| Crystal | Symmetry | Functional | Lowest optical phonon at the zone centre (negative if imaginary) [cm⁻¹] |
|---|---|---|---|
| tetragonal MgNbZn$_2$ | P4/mmm, #123 | PBEsol | 132.7 |
| monoclinic Sc$_3$Ir$_2$Ga$_4$ | C2/m, #12 | PET-MAD-S 1.6 (machine-learned potential) | 73.21 |